With r2SCAN ΔSCF on r2SCAN+rVV10 geometries, we obtain for an O atom (in C3H8AlO2; bonded to H and Al) of the adsorbed product of the step O-AlMe(OiPr)* + H2O → O-Al(OH)(OiPr)* + CH4 (earlier: AlMe2(OiPr) monomer binds at O-H and loses Me as CH4) on InGaZnO4 (amorphous, 6.9 surface OH per nm²) (at a coverage of 0.86/nm²) (remark: not checked against measurements; one small patch, and a learned potential made the glass; the surface is metastable, as it has a lower form; the product may have lower forms) an O 1s XPS peak shift in binding energy, referenced to O with 2 bonded H neighbours in H2O vapour of -3.30 eV, a ΔBE_initial(O 1s) vs. O bonded to 2 H in H2O(g) of -1.15 eV and a final-state term of ΔBE(O 1s) vs. gas-phase H2O (reference O bonded to 2 H) of -2.15 eV.